1. spinel Co$_{3}$O$_{4}$, (100)-oriented surface: RPBE COOH adsorption energy using the revised PBE functional of Hammer, Hansen and Nørskov -0.94 eV, HCOO adsorption energy using the revised PBE functional of Hammer, Hansen and Nørskov -1.24 eV, DFT-RPBE adsorption energy of COOH relative to that of HCOO 0.308 eV